SbBrCl6 (C2/m)
functional: optB86b-vdW
mass density: 2.92 g/cm³
energy relative to competing phases: 27 meV atom⁻¹

trigonal Al2Ga4Au3 (P-3m1)
functional: r2SCAN meta-GGA
mass density: 9.27 g/cm³
energy relative to competing phases: 11 meV atom⁻¹
cohesive energy: 3.49 eV per atom
DOS at the Fermi level: 0.28 per eV per atom

cubic TcKO3 (Pm-3m)
functional: r2SCAN meta-GGA
mass density: 5.24 g/cm³
energy relative to competing phases: -1 meV atom⁻¹
cohesive energy: 4.93 eV per atom
DOS at the Fermi level: 0.28 per eV per atom

monoclinic Mn3ScSi (P21/m)
functional: r2SCAN meta-GGA
mass density: 4.99 g/cm³
energy relative to competing phases: 21 meV atom⁻¹
cohesive energy: 4.06 eV per atom
DOS at the Fermi level: 0.72 per eV per atom

1T-HfTe2 (P-3m1)
functional: r2SCAN+D4
mass density: 7.62 g/cm³
energy relative to competing phases: -133 meV atom⁻¹
DOS at the Fermi level: 0.10 per eV per atom

monoclinic InNi3Co2 (P21/m)
functional: r2SCAN meta-GGA
mass density: 9.09 g/cm³
energy relative to competing phases: 44 meV atom⁻¹
cohesive energy: 4.35 eV per atom
DOS at the Fermi level: 0.59 per eV per atom

triclinic AuRh5C4 (P-1)
functional: r2SCAN meta-GGA
mass density: 9.94 g/cm³
energy relative to competing phases: 77 meV atom⁻¹
cohesive energy: 6.03 eV per atom
DOS at the Fermi level: 0.75 per eV per atom

GeMoSe5 (Immm)
functional: r2SCAN+rVV10
mass density: 4.63 g/cm³
energy relative to competing phases: 183 meV atom⁻¹
cohesive energy: 3.64 eV per atom

Y2Zr4O11 (Cm)
functional: r2SCAN meta-GGA
mass density: 5.75 g/cm³
energy relative to competing phases: -9 meV atom⁻¹
cohesive energy: 7.47 eV per atom
experimental value: Zr0.8Y0.4O2.2 (alloy, cubic, Fm-3m): density 5.75 g/cm³ (single crystal, 298 K)

tetragonal AcBaGe3 (I-42d)
functional: HSE06 hybrid DFT
mass density: 6.38 g/cm³
energy relative to competing phases: 23 meV atom⁻¹

monoclinic IrAl2O5 (P21/c)
functional: r2SCAN meta-GGA
mass density: 7.31 g/cm³
energy relative to competing phases: 26 meV atom⁻¹
cohesive energy: 5.96 eV per atom
DOS at the Fermi level: 0.20 per eV per atom

CuNbO3(CO2) (P-1), no spin
functional: r2SCAN+rVV10
mass density: 3.70 g/cm³
cohesive energy: 5.92 eV per atom

Mn2NiGa (Fm-3m)
functional: r2SCAN meta-GGA
mass density: 7.38 g/cm³
cohesive energy: 3.73 eV per atom
DOS at the Fermi level: 0.507 per eV per atom

triclinic NbZrBaSe5 (P-1)
functional: r2SCAN meta-GGA
mass density: 5.35 g/cm³
energy relative to competing phases: 62 meV atom⁻¹
cohesive energy: 4.88 eV per atom
DOS at the Fermi level: 0.15 per eV per atom

monoclinic TiZn4O5 (Pm)
functional: r2SCAN+U
mass density: 5.44 g/cm³
energy relative to competing phases: 56 meV atom⁻¹
DOS at the Fermi level: 0.09 per eV per atom

orthorhombic NbLaF7 (Pmmm)
functional: r2SCAN+rVV10
mass density: 3.94 g/cm³
energy relative to competing phases: 122 meV atom⁻¹
cohesive energy: 5.63 eV per atom
DOS at the Fermi level: 0.13 per eV per atom

hexagonal MnGeS3 (P63/mmc)
functional: r2SCAN+rVV10
mass density: 3.73 g/cm³
energy relative to competing phases: 189 meV atom⁻¹
cohesive energy: 3.85 eV per atom
DOS at the Fermi level: 0.17 per eV per atom

Ga2AlSbTe6 (P1)
functional: r2SCAN+rVV10
mass density: 5.48 g/cm³
energy relative to competing phases: 20 meV atom⁻¹
cohesive energy: 3.10 eV per atom

hexagonal CaBaSi (P-62m)
functional: SCAN
mass density: 3.45 g/cm³
DOS at the Fermi level: 0.01 per eV per atom

triclinic Ta2NdRbO6 (P1)
functional: r2SCAN meta-GGA
mass density: 6.75 g/cm³
energy relative to competing phases: 84 meV atom⁻¹
DOS at the Fermi level: 0.10 per eV per atom

monoclinic TaGa2O3 (P2)
functional: r2SCAN meta-GGA
mass density: 7.39 g/cm³
energy relative to competing phases: 64 meV atom⁻¹

BaMnSbSe4 (C2/m)
functional: r2SCAN meta-GGA
mass density: 4.68 g/cm³
energy relative to competing phases: 50 meV atom⁻¹

rhombohedral LiSbN2 (R-3m)
functional: r2SCAN meta-GGA
mass density: 5.89 g/cm³
energy relative to competing phases: 202 meV atom⁻¹
cohesive energy: 3.48 eV per atom

MgMn2Pd3 (Cmme)
functional: r2SCAN meta-GGA
mass density: 8.32 g/cm³
energy relative to competing phases: 25 meV atom⁻¹
cohesive energy: 3.99 eV per atom
DOS at the Fermi level: 0.20 per eV per atom